DFT results

the reaction SiCl* + H* → HCl* + Si* on Co(0001) by harmonic transition-state theory on RPBE//rev-vdW-DF2 (remark: the path's real top is probably higher; only an estimate, as no saddle converged) -> 200 °C forward rate constant per site at unit coverages, log10(k/s⁻¹) -9.1, 300 °C forward rate constant per site at unit coverages, log10(k/s⁻¹) -5.0, 400 °C forward rate constant per site at unit coverages, log10(k/s⁻¹) -2.2, log10 of the reverse rate constant in s⁻¹ at 300 °C, per site at unit coverages 9.8
elementary step CH<sub>3</sub>C(O)O* + O* → CH<sub>2</sub>C(O)O* + OH* on Rh(100) by harmonic transition-state theory on RPBE//rev-vdW-DF2 -> 200 °C forward rate constant per site at unit coverages, log10(k/s⁻¹) -2.5, 300 °C forward rate constant per site at unit coverages, log10(k/s⁻¹) -0.2, 400 °C forward rate constant per site at unit coverages, log10(k/s⁻¹) 1.4, log10 of the reverse rate constant in s⁻¹ at 300 °C, per site at unit coverages 4.9
reaction Pt(Cp)* → Pt(cyclo[CCHCHCHCH])* + H* on Pt(111) by harmonic transition-state theory on rev-vdW-DF2 (remark: this method missed its lab check on barriers; the barrier may be too low, as DFT didn't follow the whole path) -> log10 k<sub>fwd</sub> (s⁻¹) at 200 °C 6.8, log10 k<sub>fwd</sub> (s⁻¹) at 300 °C 7.6, log10 k<sub>fwd</sub> (s⁻¹) at 400 °C 8.2
elementary step cyclo[CH(O)CHCHCHCHCH]* + O* -> cyclo[CCHCH(O)CHCHCH]* + OH* on the W(110) surface by harmonic transition-state theory on optB88-vdW//rev-vdW-DF2 (remark: the same calculation in rev-vdW-DF2 missed its lab check on barriers) -> 200 °C forward rate constant per site at unit coverages, log10(k/s⁻¹) -3.0, 300 °C forward rate constant per site at unit coverages, log10(k/s⁻¹) -0.1, 400 °C forward rate constant per site at unit coverages, log10(k/s⁻¹) 1.8, log10 of the reverse rate constant in s⁻¹ at 300 °C, per site at unit coverages 6.9
reaction CH<sub>3</sub>CH<sub>2</sub>CH* → CH<sub>3</sub>CH<sub>2</sub>C* + H* on Al-terminated D023-ZrAl<sub>3</sub>(110) by harmonic transition-state theory on optB88-vdW//rev-vdW-DF2 (remark: the same calculation in rev-vdW-DF2 missed its lab check on barriers) -> log10 k<sub>fwd</sub> (s⁻¹) at 200 °C 2.2, log10 k<sub>fwd</sub> (s⁻¹) at 300 °C 4.1, log10 k<sub>fwd</sub> (s⁻¹) at 400 °C 5.5, log10 of the reverse rate constant in s⁻¹ at 300 °C, per site at unit coverages 7.5
reaction Ru(C2H5)Cp(CO)2* → Ru(C2H5)(CO)2* + (Cp)* on Ru(0001) precovered with 3.1 C2H5 per nm², surface cell area 1.59 nm² by harmonic transition-state theory on RPBE//rev-vdW-DF2 (remark: the barrier may be too high, as the path starts above the reactants' lowest state; the path may rise further; only an estimate, as no saddle converged; may be too fast, as any rise to the separated fragments isn't counted; the reactant is unbound in this method, so this means little) -> log10 k<sub>fwd</sub> (s⁻¹) at 200 °C 3.9, log10 k<sub>fwd</sub> (s⁻¹) at 300 °C 5.6, log10 k<sub>fwd</sub> (s⁻¹) at 400 °C 6.8
the reaction SiHCl3* → SiHCl2* + Cl* on Ni/Si-terminated NiSi(111) precovered with 0.6 iPr-dad per nm², 1.54 nm² cell, iPr-dad: 1,4-diisopropyl-1,4-diazabutadiene by harmonic transition-state theory on r2SCAN+rVV10//rev-vdW-DF2 (remark: the same calculation in rev-vdW-DF2 missed its lab check on clean surfaces' barriers; the path may rise further; only an estimate, as no saddle converged) -> log10 k<sub>fwd</sub> (s⁻¹) at 200 °C 9.8, log10 k<sub>fwd</sub> (s⁻¹) at 300 °C 10.1, log10 k<sub>fwd</sub> (s⁻¹) at 400 °C 10.4, log10 of the reverse rate constant in s⁻¹ at 300 °C, per site at unit coverages -4.6
reaction Ni(iPr-dad)2* → Ni(CH3CH(CH3)NCHCHNC(CH3)CH3)(iPr-dad)* + H* on Al/Ni-terminated NiAl(110) precovered with 7.3 CH3 per nm², 1.64 nm² cell, iPr-dad: 1,4-diisopropyl-1,4-diazabutadiene by harmonic transition-state theory on r2SCAN+rVV10//rev-vdW-DF2 (remark: the same calculation in rev-vdW-DF2 missed its lab check on clean surfaces' barriers; the barrier may be too high, as the path starts above the reactants' lowest state; may be too fast, as any rise to the separated fragments isn't counted) -> log10 k<sub>fwd</sub> (s⁻¹) at 200 °C 3.1, log10 k<sub>fwd</sub> (s⁻¹) at 300 °C 4.7, log10 k<sub>fwd</sub> (s⁻¹) at 400 °C 5.8, log10(s<sub>r</sub>) at 300 °C, with s<sub>r</sub> the reactive sticking coefficient without blocking by the layer -7.4
the reaction AlI3* → AlI2* + I* on Al/Rh-terminated RhAl(110) precovered with 3.0 CH2CHCH2 per nm², 1.01 nm² cell by harmonic transition-state theory on r2SCAN+rVV10//rev-vdW-DF2 (remark: the same calculation in rev-vdW-DF2 missed its lab check on clean surfaces' barriers; no saddle, and the path may rise further; may be too fast, as any rise to the separated fragments isn't counted) -> log10 k<sub>fwd</sub> (s⁻¹) at 200 °C 3.2, log10 k<sub>fwd</sub> (s⁻¹) at 300 °C 4.8, log10 k<sub>fwd</sub> (s⁻¹) at 400 °C 5.9, log10(s<sub>r</sub>) at 300 °C, with s<sub>r</sub> the reactive sticking coefficient without blocking by the layer 0.0
the reaction NiCp(NO)* → Ni(NO)* + (Cp)* on Ni(111) by harmonic transition-state theory on r2SCAN+rVV10//rev-vdW-DF2 (remark: the same calculation in rev-vdW-DF2 missed its lab check on barriers; only an estimate, as no saddle converged) -> log10 k<sub>fwd</sub> (s⁻¹) at 200 °C 5.0, log10 k<sub>fwd</sub> (s⁻¹) at 300 °C 6.3, log10 k<sub>fwd</sub> (s⁻¹) at 400 °C 7.1, log10 of the probability of reaction per surface impingement from the gas at 300 °C 0.0
decomposition Al(C<sub>2</sub>H<sub>5</sub>)<sub>3</sub>Cl* → Al(C<sub>2</sub>H<sub>5</sub>)<sub>2</sub>Cl* + C<sub>2</sub>H<sub>5</sub>* on θ-CuAl<sub>2</sub>(101) with Al/Cu termination by harmonic transition-state theory on RPBE//rev-vdW-DF2 (remark: an earlier saddle may be higher; only an estimate, as no saddle converged) -> log10 k<sub>fwd</sub> (s⁻¹) at 200 °C 11.9, log10 k<sub>fwd</sub> (s⁻¹) at 300 °C 12.0, log10 k<sub>fwd</sub> (s⁻¹) at 400 °C 12.1, log10 of the reverse rate constant in s⁻¹ at 300 °C, per site at unit coverages 5.5
bond scission in MoO<sub>2</sub>(HBr)(NH<sub>2</sub>)Br* to give MoO<sub>2</sub>(NH<sub>2</sub>)Br* and HBr* on a β-Mo<sub>2</sub>N(001) slab terminated by Mo and N atoms by harmonic transition-state theory on r2SCAN+rVV10//rev-vdW-DF2 (remark: the same calculation in rev-vdW-DF2 missed its lab check on barriers; the program warned about an electronic state; no saddle was found on the path) -> log10 k<sub>fwd</sub> (s⁻¹) at 200 °C 10.2, log10 k<sub>fwd</sub> (s⁻¹) at 300 °C 11.0, log10 k<sub>fwd</sub> (s⁻¹) at 400 °C 11.5, log10 of the reverse rate constant in s⁻¹ at 300 °C, per site at unit coverages 9.6
MoOCl<sub>4</sub>* + H* → MoOCl<sub>3</sub>* + HCl* step on Si-terminated Mo<sub>3</sub>Si(110) bearing a H precoverage of 14.8 atoms per nm², surface cell area 1.35 nm² by harmonic transition-state theory on rev-vdW-DF2 (remark: this method missed its lab check on clean surfaces' barriers; the layer rearranges into a higher form than its reference, and a lower one may exist; it may split as it lands; the barrier may be too high, as the path starts above the reactants' lowest state; the barrier may be too low, as DFT didn't follow the whole path; may be too fast, as any rise to the separated fragments isn't counted) -> 200 °C forward rate constant per site at unit coverages, log10(k/s⁻¹) -6.3, 300 °C forward rate constant per site at unit coverages, log10(k/s⁻¹) -2.8, 400 °C forward rate constant per site at unit coverages, log10(k/s⁻¹) -0.3
reaction IrCp(CO)2* → IrCp(CO)* + CO* on Ir(211) precovered with 7.7 O per nm², surface cell area 1.82 nm² by harmonic transition-state theory on r2SCAN+rVV10//rev-vdW-DF2 (remark: the same calculation in rev-vdW-DF2 missed its lab check on clean surfaces' barriers; an adsorbed state may be short-lived; may be too fast, as any rise to the separated fragments isn't counted) -> log10 k<sub>fwd</sub> (s⁻¹) at 200 °C 11.9, log10 k<sub>fwd</sub> (s⁻¹) at 300 °C 11.9, log10 k<sub>fwd</sub> (s⁻¹) at 400 °C 11.9
the reaction AlH(CH3)Cl* → AlH(CH3)* + Cl* on Al/Cu-terminated η2-CuAl(001) (axes b < c < a) by harmonic transition-state theory on r2SCAN+rVV10//rev-vdW-DF2 (remark: the same calculation in rev-vdW-DF2 missed its lab check on barriers) -> log10 k<sub>fwd</sub> (s⁻¹) at 200 °C 6.6, log10 k<sub>fwd</sub> (s⁻¹) at 300 °C 7.7, log10 k<sub>fwd</sub> (s⁻¹) at 400 °C 8.5, log10 of the reverse rate constant in s⁻¹ at 300 °C, per site at unit coverages 8.5, log10 of the probability of reaction per surface impingement from the gas at 300 °C 0.0
the reaction Ti(CH3)2* → Ti(CH3)* + CH3* on Si-terminated C49-TiSi2(021) (axes a < c < b) by harmonic transition-state theory on rev-vdW-DF2 (remark: this method missed its lab check on barriers; a bond is so stretched that an adsorbate may be little more than its pieces) -> log10 k<sub>fwd</sub> (s⁻¹) at 200 °C 12.4, log10 k<sub>fwd</sub> (s⁻¹) at 300 °C 12.5, log10 k<sub>fwd</sub> (s⁻¹) at 400 °C 12.5
reaction SiIOC(CH<sub>3</sub>)(CHC(CH<sub>3</sub>)(O))* → SiOC(CH<sub>3</sub>)(CHC(CH<sub>3</sub>)(O))* + I* at the Sc/Si-terminated ScSi(010) surface, with lattice constants c < a < b by harmonic transition-state theory on r2SCAN+rVV10//rev-vdW-DF2 (remark: the same calculation in rev-vdW-DF2 missed its lab check on barriers) -> log10 k<sub>fwd</sub> (s⁻¹) at 200 °C 11.5, log10 k<sub>fwd</sub> (s⁻¹) at 300 °C 11.7, log10 k<sub>fwd</sub> (s⁻¹) at 400 °C 11.8, log10 of the reverse rate constant in s⁻¹ at 300 °C, per site at unit coverages 2.7
the reaction SiH3CH3* → CH3* + SiH3* on Si-terminated IrSi(011) (axes b < a < c) precovered with 2.5 CH2CHCH2 per nm², 1.57 nm² cell by harmonic transition-state theory on r2SCAN+rVV10//rev-vdW-DF2 (remark: the same calculation in rev-vdW-DF2 missed its lab check on clean surfaces' barriers) -> log10 k<sub>fwd</sub> (s⁻¹) at 200 °C -9.0, log10 k<sub>fwd</sub> (s⁻¹) at 300 °C -5.4, log10 k<sub>fwd</sub> (s⁻¹) at 400 °C -2.9, log10(s<sub>r</sub>) at 300 °C, with s<sub>r</sub> the reactive sticking coefficient without blocking by the layer -18.2
dissociation of HfI<sub>4</sub>* into HfI<sub>3</sub>* and I* on the Si-terminated HfSi(210) surface (lattice parameters b < c < a) by harmonic transition-state theory on optB88-vdW//rev-vdW-DF2 (remark: the same calculation in rev-vdW-DF2 missed its lab check on barriers) -> log10 k<sub>fwd</sub> (s⁻¹) at 200 °C 10.2, log10 k<sub>fwd</sub> (s⁻¹) at 300 °C 10.6, log10 k<sub>fwd</sub> (s⁻¹) at 400 °C 10.8, log10 of the reverse rate constant in s⁻¹ at 300 °C, per site at unit coverages 10.7, log10 of the probability of reaction per surface impingement from the gas at 300 °C 0.0
reaction Mo(PhEt)2* → Mo(cyclo[C(CHCH3)CHCHCHCHCH])(PhEt)* + H* on Mo(110) precovered with 9.1 CO per nm², 1.75 nm² cell, PhEt: ethylbenzene by harmonic transition-state theory on r2SCAN+rVV10//rev-vdW-DF2 (remark: the same calculation in rev-vdW-DF2 missed its lab check on clean surfaces' barriers; includes a transfer of charge that depends on the cell, and is probably overstated; may be too fast, as any rise to the separated fragments isn't counted) -> log10 k<sub>fwd</sub> (s⁻¹) at 200 °C 7.4, log10 k<sub>fwd</sub> (s⁻¹) at 300 °C 8.2, log10 k<sub>fwd</sub> (s⁻¹) at 400 °C 8.7
Cl loss from SiH<sub>2</sub>Cl<sub>2</sub>* to give SiH<sub>2</sub>Cl* and Cl* on the Si-terminated (10-12) facet of TaSi<sub>2</sub> already carrying 6.5 I adatoms per nm², surface cell area 1.53 nm² by harmonic transition-state theory on r2SCAN+rVV10//rev-vdW-DF2 (remark: the same calculation in rev-vdW-DF2 missed its lab check on clean surfaces' barriers; the surface itself rearranges; an adsorbed state may be short-lived; it may split as it lands; the layer rearranges into a higher form than its reference, and a lower one may exist; the search may have missed a lower arrangement of the layer) -> log10 k<sub>fwd</sub> (s⁻¹) at 200 °C -12.5, log10 k<sub>fwd</sub> (s⁻¹) at 300 °C -8.3, log10 k<sub>fwd</sub> (s⁻¹) at 400 °C -5.4
the reaction Ru(EtCp)* + H* → Ru* + EtCpH* on Al/Ru-terminated RuAl(110), EtCpH: 1-ethylcyclopentadiene by harmonic transition-state theory on optB88-vdW//rev-vdW-DF2 (remark: the same calculation in rev-vdW-DF2 missed its lab check on barriers; DFT didn't follow the whole path) -> 200 °C forward rate constant per site at unit coverages, log10(k/s⁻¹) -11.1, 300 °C forward rate constant per site at unit coverages, log10(k/s⁻¹) -7.0, 400 °C forward rate constant per site at unit coverages, log10(k/s⁻¹) -4.2, log10 of the reverse rate constant in s⁻¹ at 300 °C, per site at unit coverages 6.3
the reaction BH2N(C(CH3)(NCH3))(CH3)* → Me-amd* + BH2* on Cu(111), Me-amd: N,N'-dimethylacetamidinate by harmonic transition-state theory on rev-vdW-DF2 (remark: this method missed its lab check on barriers; a lower, chelated state may have been missed) -> log10 k<sub>fwd</sub> (s⁻¹) at 200 °C 2.0, log10 k<sub>fwd</sub> (s⁻¹) at 300 °C 4.1, log10 k<sub>fwd</sub> (s⁻¹) at 400 °C 5.5
reaction HfCp2(NH)Cl2* → HfCp2Cl2* + NH* on Hf/N-terminated HfN(100) by harmonic transition-state theory on RPBE//rev-vdW-DF2 (remark: only an estimate, as no saddle converged) -> log10 k<sub>fwd</sub> (s⁻¹) at 200 °C -12.4, log10 k<sub>fwd</sub> (s⁻¹) at 300 °C -7.8, log10 k<sub>fwd</sub> (s⁻¹) at 400 °C -4.6, log10 of the reverse rate constant in s⁻¹ at 300 °C, per site at unit coverages -3.0
surface reaction Si<sub>3</sub>H<sub>8</sub>* → SiH<sub>3</sub>SiH<sub>2</sub>SiH<sub>2</sub>* + H* over CoSi(100) (Co/Si termination) at an iPr-dad coverage of 0.6 per nm², 1.56 nm² cell, iPr-dad: 1,4-diisopropyl-1,4-diazabutadiene by harmonic transition-state theory on r2SCAN+rVV10//rev-vdW-DF2 (remark: the same calculation in rev-vdW-DF2 missed its lab check on clean surfaces' barriers; an adsorbate has partly split; an adsorbed state may be short-lived; it may split as it lands; the slab's lower magnetic state isn't used) -> log10 k<sub>fwd</sub> (s⁻¹) at 200 °C 8.1, log10 k<sub>fwd</sub> (s⁻¹) at 300 °C 9.0, log10 k<sub>fwd</sub> (s⁻¹) at 400 °C 9.7
reaction Co(iPr-dad)2* → Co(CH3CH(CH3)NCHCNCH(CH3)CH3)(iPr-dad)* + H* on Si-terminated CoSi2(111) precovered with 2.0 N(CH3)2 per nm², 1.49 nm² cell, iPr-dad: 1,4-diisopropyl-1,4-diazabutadiene by harmonic transition-state theory on RPBE//rev-vdW-DF2 (remark: the barrier may be too high, as the path starts above the reactants' lowest state; may be too fast, as any rise to the separated fragments isn't counted; the reactant is unbound in this method, so this means little) -> log10 k<sub>fwd</sub> (s⁻¹) at 200 °C -1.8, log10 k<sub>fwd</sub> (s⁻¹) at 300 °C 0.6, log10 k<sub>fwd</sub> (s⁻¹) at 400 °C 2.3
reaction MoH2Cp2* → MoHCp2* + H* on Si-terminated tetragonal MoSi2(112) precovered with 3.0 (Cp) per nm², surface cell area 1.65 nm² by harmonic transition-state theory on optB88-vdW//rev-vdW-DF2 (remark: the same calculation in rev-vdW-DF2 missed its lab check on clean surfaces' barriers; the search may have missed a lower arrangement of the layer; may be too fast, as any rise to the separated fragments isn't counted) -> log10 k<sub>fwd</sub> (s⁻¹) at 200 °C 5.7, log10 k<sub>fwd</sub> (s⁻¹) at 300 °C 7.0, log10 k<sub>fwd</sub> (s⁻¹) at 400 °C 7.9
the reaction Ti(N(CH3)2)2Cl2* → Ti(N(CH3)2)Cl2* + N(CH3)2* on Al-terminated γ-TiAl(110) precovered with 6.6 H per nm², 1.37 nm² cell by harmonic transition-state theory on r2SCAN+rVV10//rev-vdW-DF2 (remark: the same calculation in rev-vdW-DF2 missed its lab check on clean surfaces' barriers; the energy of spin polarization is rev-vdW-DF2's; the layer rearranges into a lower form than its reference; counts from the reactant's rearranged layer; the slab's lower magnetic state isn't used; may be too fast, as any rise to the separated fragments isn't counted) -> log10 k<sub>fwd</sub> (s⁻¹) at 200 °C 4.3, log10 k<sub>fwd</sub> (s⁻¹) at 300 °C 6.0, log10 k<sub>fwd</sub> (s⁻¹) at 400 °C 7.2
Si<sub>3</sub>H<sub>8</sub>* → SiH<sub>3</sub>SiHSiH<sub>3</sub>* + H* on Si-terminated PtSi(011) (b < a < c) with 6.3 Cl nm⁻² preadsorbed, surface cell area 1.58 nm² by harmonic transition-state theory on optB88-vdW//rev-vdW-DF2 (remark: the same calculation in rev-vdW-DF2 missed its lab check on clean surfaces' barriers; the surface itself rearranges) -> log10 k<sub>fwd</sub> (s⁻¹) at 200 °C 1.5, log10 k<sub>fwd</sub> (s⁻¹) at 300 °C 3.0, log10 k<sub>fwd</sub> (s⁻¹) at 400 °C 4.1, log10 of the reverse rate constant in s⁻¹ at 300 °C, per site at unit coverages 7.8, log10(s<sub>r</sub>) at 300 °C, with s<sub>r</sub> the reactive sticking coefficient without blocking by the layer -9.3
reaction Ni(CH2CHCH2)(Cp)* → Ni(CH2CHCH)(Cp)* + H* on Ni-terminated δ-Ni2Si(100) (axes b < a < c) precovered with 3.8 Cl per nm², surface cell area 1.05 nm² by harmonic transition-state theory on r2SCAN+rVV10//rev-vdW-DF2 (remark: the same calculation in rev-vdW-DF2 missed its lab check on clean surfaces' barriers; the layer rearranges into a higher form than its reference, and a lower one may exist; the barrier may be too high, as the path starts above the reactants' lowest state; may be too fast, as any rise to the separated fragments isn't counted) -> log10 k<sub>fwd</sub> (s⁻¹) at 200 °C 8.7, log10 k<sub>fwd</sub> (s⁻¹) at 300 °C 9.6, log10 k<sub>fwd</sub> (s⁻¹) at 400 °C 10.3
dissociation Rh(CH<sub>2</sub>CHCH<sub>2</sub>)(CO)* → Rh(CH<sub>2</sub>CHCH<sub>2</sub>)* + CO* on the Si-terminated RhSi(011) surface (MnP structure, axis setting b < a < c) precovered with 15.2 Si atoms per nm², surface cell area 1.58 nm² by harmonic transition-state theory on r2SCAN+rVV10//rev-vdW-DF2 (remark: the same calculation in rev-vdW-DF2 missed its lab check on clean surfaces' barriers; the surface itself rearranges) -> log10 k<sub>fwd</sub> (s⁻¹) at 200 °C 9.0, log10 k<sub>fwd</sub> (s⁻¹) at 300 °C 9.9, log10 k<sub>fwd</sub> (s⁻¹) at 400 °C 10.4, log10 of the reverse rate constant in s⁻¹ at 300 °C, per site at unit coverages 8.6
cleavage of Si<sub>3</sub>H<sub>8</sub>* into SiH<sub>3</sub>SiHSiH<sub>3</sub>* and H* on CsCl-structured RuSi(110) with Ru/Si termination and 7.2 preadsorbed Cl per nm², surface cell area 0.97 nm² by harmonic transition-state theory on rev-vdW-DF2 (remark: this method missed its lab check on clean surfaces' barriers; the surface itself rearranges; the layer rearranges into a higher form than its reference, and a lower one may exist; it may split as it lands; the barrier may be too high, as the path starts above the reactants' lowest state) -> log10 k<sub>fwd</sub> (s⁻¹) at 200 °C 2.8, log10 k<sub>fwd</sub> (s⁻¹) at 300 °C 4.6, log10 k<sub>fwd</sub> (s⁻¹) at 400 °C 5.9